Simulation summary

## Y2InGa2N5 (I4mm)
OFR2 results
calculated energy gap: 0.51 eV

## TaZr2C2 (P63/mmc)
PBEsol results
calculated energy gap: 0.00 eV

## Y6IrO12 (R-3), +4.5% uniaxial strain along [0001]
r2SCANh results
calculated energy gap: 1.88 eV

## MgHg4Zn3Te8 (P3m1)
GW (G₀W₀@r2SCAN) results
calculated energy gap: 0.88 eV

## Mg2Zn2SSe3 (R3m), on the lattice of Cd2Zn2SSe3
HSE06 results
calculated energy gap: 2.55 eV

## Sr3Au6Zn3AlGa2 (F222), -1% biaxial strain in the (010) plane
r²SCAN results
calculated energy gap: 0.00 eV

## MnTe2 (Cmce), -1.6% biaxial strain in the (001) plane
rev-vdW-DF2 results
calculated energy gap: 0.00 eV

## CrO2 (R3m)
HSE06+D3(BJ) results
calculated energy gap: 0.62 eV